CH3N(CH2)CH2CH2N* → CH2N(CH2)CH2CH2N* + H* on the Al-terminated Ni2Al3(10-11) surface
functional: r2SCAN+rVV10//rev-vdW-DF2
remark: not checked against measurements
reaction energy with each species adsorbed separately: -0.16 eV

hydroxylated α-cristobalite SiO2(101) (single silanols, 4.9 OH/nm²), band of the O-H stretch of hydrogen-bonded OH bonded to Si (one mode per cell) at the reacting site after the step O-HfBr3* + H2S → O-HfBr2(SH)* + HBr (earlier: HfBr4 binds at O-H and loses Br as HBr), 1.6 nm² cell
functional: r2SCAN+rVV10
remark: not checked against measurements; the product may have lower forms
infrared intensity per cell for polarization perpendicular to the surface: 220 km/mol

attack of two HF molecules in water that cleaves the Ta–O bond of TaO(OH)2-OTaO(OH)2 (a molecular model of Ta2O5), 3 further explicit waters, etchant at 1 mol/L, its parts already together, a path on which the metal first binds the new group
functional: LC-ωPBE-D3(BJ)/SMD//B3LYP-D4
remark: this method missed its lab check; includes the metal's uptake of water; the metal may hold too few waters; forms with a further bridge, which can be much lower, were left out
ΔG(separated reactants → TS2) for Ta–F bond formation with transfer of H at 25 °C: -105.1 kJ mol⁻¹
Gibbs free energy change at 25 °C from the separated reactants to the second intermediate, with the bond intact and a new non-water ligand on the metal center: -174.8 kJ mol⁻¹
ΔG‡ of TS3 (step with 2 H transfers) with respect to the separated reactants at 25 °C: -113.3 kJ mol⁻¹

amorphous mixed oxide of indium, gallium and zinc in the atomic proportions 1:1:4, O atom (neighbours Ga at 1.88 Å (which has 4 O), Zn at 1.95 Å (4 O), In at 2.16 Å (6 O)), defect-free, quenched sample 6, 1 eV broadening, energy scale calibrated to ZnO's measured peak
functional: LAK with a full core hole on r2SCAN geometries
remark: not checked against measurements; a learned potential made the glass
O K-edge XANES peak height (absolute cross section, peak 1 of 2): 1.06 Mb
peak absorption cross section at the oxygen K edge (2nd peak out of 2): 0.69 Mb

cubic dysprosium(III) oxide (Dy2O3) in Ia-3, substitutional silver impurity at the dysprosium site, on the 8a site with 6 O neighbours at a mean 2.28 Å
functional: DD-RSH-CAM
emission linewidth at 300 K for electron capture by the -1 charge state: 0.76 eV

reaction cyclo[CH(Si)CHCHCHCH]* → (Cp)* + Si* on Si-terminated HfSi(210) (axes b < c < a)
functional: rev-vdW-DF2
remark: not checked against measurements
reaction energy with each species adsorbed separately: -0.89 eV

bare tetragonal SrTiO3(001), TiO2-ended, ordered monolayer of the thiol C18H38S (R-SH → RS* + H*, R = octadecyl, H* on a surface anion), 4.95 molecules per nm², 3 per cell
functional: optB88-vdW on rev-vdW-DF2 geometries
remark: not checked against measurements; protons moved, so the layer isn't quite the equation's product
reaction energy per molecule relative to the uncoated surface and gas-phase molecules (negative = favorable): -3.24 eV

Sb monomer at a close-packed step on Rh(100)
functional: transition-state theory on PBEsol
remark: the same calculation in r2SCAN+rVV10 missed its lab check on barriers
hopping rate per path along the step edge, at its foot, at 25 °C: 130 s⁻¹
hopping rate per path along the step edge, at its foot, at 100 °C: 16000 s⁻¹
hopping rate per path along the step edge, at its foot, at 250 °C: 3.8e+06 s⁻¹
hopping rate per path along the step edge, at its foot, at 400 °C: 7.9e+07 s⁻¹

amorphous InGaZnO4 (a-InGaZnO4), Ga atom (neighbours O at 1.86, 1.90 and 1.90 Å; H at 1.54 Å; nearest metal Ga at 3.16 Å; 1.54 Å from the defect) at an O vacancy with one H 2.3 Å away (charge -1; as H on metal; the missing O was bonded to 1 In and 2 Ga; the metals nearest to the vacant site are Ga at 1.5 Å, Zn at 1.6 Å, Zn at 2.3 Å, Ga at 2.5 Å and Ga at 3.0 Å)
functional: HSE06 on r2SCAN geometries
remark: such values missed their lab check; a learned potential made the glass; metals trap two of the electrons, and in HSE06 such forms are almost never as stable as charge +1
⁷¹Ga quadrupole coupling constant (C_Q): -27.7 MHz
EFG asymmetry parameter η: 0.34

(111)-oriented silicon with hydrogen surface termination outside the reaction site, gain peak (mostly the Si-H stretch of SiH bonded to three Si) in the infrared difference spectrum (after less before, reacting groups only, field normal to the surface, 20 cm-1 line width) of the step SiHCl3(g) → SiHCl2* + Cl* (at two neighbouring top atoms (bare Si and bare Si)), 1.2 nm² cell
functional: r2SCAN+rVV10
remark: not checked against measurements; the product may have lower forms
IR intensity gain per cell, expressed as a single line of equal peak height: 11 km/mol

the reaction N2H4* → 2 NH2* on Mo(110) precovered with 2.3 acac per nm², 1.75 nm² cell, acac: acetylacetonate
functional: r2SCAN+rVV10//rev-vdW-DF2
remark: the same calculation in rev-vdW-DF2 missed its lab check on clean surfaces' barriers; the layer has a lower arrangement that the search missed
E_a from the adsorbed reactant: 0.50 eV

amorphous Al2O3 with 7.2 OH/nm², reaction O-H* + TiCl4 → O-TiCl3* + HCl (first ligand exchange), 1.11 nm² cell
functional: r2SCAN+rVV10
remark: this method missed its lab check on barriers; a lower path may exist; one patch of a glass that a learned potential made; other bonds change too
activation energy with respect to the adsorbed reactant: 0.68 eV
E_TS relative to separated reactants: -0.92 eV
backward barrier from the adsorbed products: 0.27 eV
overall energy barrier including desorption (largest rise from any state to a later one): 0.68 eV

the gas-phase insertion MoCp2Cl2 + SiF2 → Mo(SiClF2)Cp2Cl
functional: r2SCAN-D4//ωB97X-D3(BJ)
remark: the same calculation in ωB97M-V missed its lab check on activation energies; spin-contaminated
ΔH‡(298 K) relative to separated reactants on the singlet surface: 3.8 kJ mol⁻¹

SiH3* on Mo3Si(110) (Si-terminated) with 4.4 Cl per nm² pre-adsorbed, 1.35 nm² cell
functional: rev-vdW-DF2
Bader charge on the adsorbate (net): -0.31 e
adsorption-induced work function change: -0.24 eV
harmonic ν_max of the adsorbate: 2186 cm-1

fluorinated (-111)-oriented slab of monoclinic HfO2 with 18.3 × 10¹⁴ fluorine atoms per cm², reaction Hf* + 4 F* + 4 H2O(g) → Hf vacancy + Hf(OH)4(g) + 4 HF(g) at a top Hf atom (originally bonded to 6 F; already out on the surface, 6.3 Å from its lattice site), in a rebuilt form of the surface, 1.31 nm² cell
functional: RPBE//r2SCAN+rVV10
remark: r2SCAN+rVV10 missed its lab check on which materials etch; the surface has many rebuilt forms, and lower ones may exist; the surface is metastable, as it has a lower form
overall reaction energy, normalised to the number of atoms removed: 3.28 eV

amorphous mixed oxide of indium, gallium and zinc in the atomic proportions 1:2:1, Zn atom (bonded to 5 O at 1.93 to 2.48 Å), defect-free, quenched sample 6
functional: HSE06 on r2SCAN geometries
remark: such values missed their lab check; a learned potential made the glass
⁶⁷Zn quadrupolar coupling constant C_Q: -14.9 MHz

cubic strontium difluoride (SrF2) in Fm-3m, fluorite-type structure, in tension along [110], other stresses relaxed
functional: r²SCAN
remark: past the first instability in r2SCAN
lowest phonon frequency at 15% tensile strain (small-supercell wavevectors, translational modes excluded, negative if imaginary): -1.19 THz
lowest phonon frequency at 17.5% tensile strain (small-supercell wavevectors, translational modes excluded, negative if imaginary): -2.34 THz
lowest phonon frequency at 20% tensile strain (small-supercell wavevectors, translational modes excluded, negative if imaginary): -2.98 THz

reaction Al(CH3CH(CH2)CH3)2Cl* → Al(CH3CH(CH2)CH3)Cl* + CH3CH(CH2)CH3* on Al/Cu-terminated η2-CuAl(001) (axes b < c < a)
functional: optB88-vdW//rev-vdW-DF2
remark: the same calculation in rev-vdW-DF2 missed its lab check; no saddle was found on the path
peak energy of the proposed reaction pathway with respect to the adsorbed reactant: 0.17 eV
maximum energy along the proposed reaction path, relative to the gas-phase reactant: -1.96 eV

ZnTe in F-43m, Sb on Zn's site, net spin 1 μB at charge +2 and 0 μB at charge +1
functional: HSE06
remark: such energies were too low in their lab check
classical (Franck-Condon) emission energy for radiative electron capture at charge +2: 1.94 eV
E_abs for hole photoemission to the valence band from q = +2 (vertical): 0.31 eV

amorphous oxide of In and Ga in the atomic ratio 1:1, O atom (of a hydroxyl; neighbours Ga at 2.10 Å (which has 5 O), In at 2.19 Å (6 O), In at 2.28 Å (6 O); H at 0.975 Å; 0.98 Å from the defect) at interstitial H (charge +1; as a hydroxyl; nearest metals In at 2.5 Å, Ga at 2.7 Å, In at 2.7 Å, In at 2.8 Å and Ga at 2.9 Å)
functional: r²SCAN
remark: such values missed their lab check; a learned potential made the glass
C_Q(¹⁷O): -5.35 MHz
EFG asymmetry parameter η: 0.61

amorphous Al2O3 on bixbyite In2O3(001), O atom (bonded to 4 Al at 1.86 to 1.95 Å; 5.0 Å from the defect's centre; 5.2 Å into the amorphous Al2O3 from the interface) at an O vacancy (charge +2; 1.9 Å into the amorphous Al2O3 from the interface) in a stack
functional: HSE06 ΔSCF
remark: atoms' shifts narrowly missed their lab check; one small model of the interface; includes a wider rearrangement of the stack; includes this model's interface dipole
core-level O 1s binding-energy shift (relative to the mean line inside the bixbyite In2O3 without the defect): 2.18 eV

clean anatase-TiO2(101) slab, F atom (bonded to H, and to Ti of the surface; donating an H bond to O) of intact adsorbed HF, coverage 0.86 per nm²
functional: HSE06 ΔSCF on r2SCAN+rVV10 geometries
remark: its lab check passed, but had no case like this
BE(F 1s) relative to E_vac of the surface prior to adsorption (single-line experimental calibration): 692.57 eV

amorphous oxide of In and Zn in the atomic ratio 1:2, O atom (bonded to 3 In and 1 Zn; 3.78 Å from the defect) at an O vacancy holding one H (charge -1; as H on metal; the missing O was bonded to 3 In and 1 Zn; nearest metals In at 2.2 Å, In at 2.2 Å, Zn at 2.3 Å, In at 2.3 Å and In at 3.1 Å)
functional: r²SCAN
remark: not checked against measurements; a learned potential made the glass; it may ionize in a larger cell; metals trap two of the electrons, and in HSE06 such forms are almost never as stable as charge +1; without the cell's charged background, about 0.2 eV higher per unit of positive charge; with the core hole its sign may differ
O 1s XPS binding energy shift (initial-state approximation) referenced to the mean of all O sites in the defect-free film: -0.28 eV
initial-state oxygen 1s core-electron binding energy minus that of the same atom without the defect: -0.08 eV

amorphous oxide of In and Ga in the atomic ratio 2:1, In atom (bonded to 6 O; 3.94 Å from the defect) at an O vacancy holding two H (charge +2; as one H on metal and a hydroxyl; the missing O was bonded to 2 In and 2 Ga; nearest metals Ga at 1.9 Å, In at 2.2 Å, In at 2.3 Å, Ga at 3.3 Å and Ga at 3.5 Å)
functional: LAK on r2SCAN geometries
remark: such values missed their lab check, which had only other elements; a learned potential made the glass
¹¹⁵In NMR quadrupolar coupling parameter C_Q: 301 MHz

second intermediate in the aqueous cleavage of the B-O bond of BF2-OSi(OH)3 (a cluster model of borosilicate glass) by two HF, 3 further explicit waters, etchant at 1 mol/L, its parts already together, associative path; at this point: adduct
functional: ωB97M-V/SMD//B3LYP-D4
B(central)–O(leaving) Wiberg index: 0.60
IAO-derived charge of the boron center: 1.10 e
leaving-oxygen IAO charge: -0.76 e

bare Au(111), ordered monolayer of the phosphonic acid C4H11O3P (R-PO(OH)2 → RPO3* + H2, R = butyl)
functional: optB88-vdW on rev-vdW-DF2 geometries
remark: this kind of calculation missed its lab check; without the herringbone reconstruction
SAM packing density with the lowest energy per adsorbate (3.43 vs 3.92 vs 4.58): 3.43 molecules/nm²

outward migration of carbon at the Al/Ru-terminated (110) surface of RuAl, 1.3 C atoms/nm², from its most stable site 2.15 to 4.3 Å deep to that up to 2.15 Å deep
functional: r2SCAN+rVV10 + harmonic transition-state theory on rescaled rev-vdW-DF2 geometries and vibrations
remark: not checked against measurements; the slab may have a lower magnetic state
log₁₀[k(200 °C)/s⁻¹]: -1.8
log₁₀[k(300 °C)/s⁻¹]: 0.9
log₁₀[k(400 °C)/s⁻¹]: 2.7

cubic RuTi in Pm-3m, substitutional tin impurity at the titanium site
functional: PBEsol on r2SCAN geometries
remark: not checked against measurements
heat of solution of tin (references: bulk Sn and bulk Ti): 0.89 eV

4H-SiC in P63mc, B on Si's site next to S on C's site, 4H polytype, charge 0, spin 1/2, on the hexagonal site of C and the hexagonal site of Si, about Cs symmetry, nucleus: B with 3 C at 1.69 Å and 1 S at 2.09 Å, part of the defect, 3.61 Å from the atom with the most spin
functional: PBEsol on HSE06 geometries
remark: the cell is far too small for this state; sensitive to the k-mesh
isotropic ¹¹B hyperfine coupling constant: 0.37 MHz
dipolar hyperfine coupling T of ¹¹B (A∥ = a_iso + 2T): 0.16 MHz
e²qQ/h for ¹¹B: 2.69 MHz
site spin magnetisation (Voronoi-cell integration): 0.001 electrons

amorphous oxide of Ga and Zn in the atomic ratio 2:1, O atom (of those within 4 Å) whose 1s level changes most at an O vacancy holding one H (charge +1)
functional: r2SCAN ΔSCF
remark: not checked against measurements; a learned potential made the glass; some sites include a lasting rearrangement of the glass
O 1s ΔBE spread (1σ over 25 sites): 0.56 eV

reaction NiCp(NO)* → Ni(cyclo[CCHCHCHCH])(NO)* + H* on Ni/Si-terminated NiSi(111) precovered with 5.2 CH3 per nm², 1.16 nm² cell
functional: optB88-vdW//rev-vdW-DF2
remark: the same calculation in rev-vdW-DF2 missed its lab check on clean surfaces' barriers; the barrier may be too high, as the path starts above the reactants' lowest state; the layer rearranges into a higher form than its reference, and a lower one may exist
apparent activation energy relative to the gas-phase reactant: 0.96 eV
ΔΔE_TS (covered − clean, each vs. gas phase): 2.05 eV

transition state for O penetration into the Ru(10-11) surface, the most weakly bound atom of an adsorbed layer of 15.1 O atoms/nm² (10 per cell), with the others left on the surface, between its most stable site up to 2.15 Å deep and that 2.15 to 4.3 Å deep
functional: rev-vdW-DF2
maximum host-atom displacement induced by all O atoms in the cell: 0.58 Å
O-induced host strain energy (supercell total for all O atoms): 4.29 eV